We ran r²SCAN+rVV10 on the band of the symmetric N-H stretch of weakly hydrogen-bonded NH2 bonded to Si (4 modes per cell) at the reacting site before the step N-H* + HfCl4 → N-HfCl3* + HCl on NH2/NH-terminated β-Si3N4(0001) (6.0 NH2 nm⁻², 6.0 NH nm⁻²) (cell area 1.5 nm²) (remark: such values missed their lab check in r2SCAN+rVV10) and found that its harmonic wavenumber (intensity-weighted mean) is 3499 cm-1 and its harmonic wavenumber with D in place of H is 2529 cm-1.
When the band of the bend of OH bonded to Si (mixed with the motion of the slab's own bonds; the lower in wavenumber of 2 such; one mode per cell) at the reacting site after the step Ru(chd)(CO)3 → Ru(chd)(CO)2* + CO (chd = 1,3-cyclohexadiene) on low-cristobalite SiO2(101) (single-silanol coverage: 4.9 nm⁻²) (cell area 1.6 nm²) is calculated with rev-vdW-DF2 (remark: such values missed their lab check in r2SCAN+rVV10; the product may have lower forms), the harmonic wavenumber is 839 cm-1.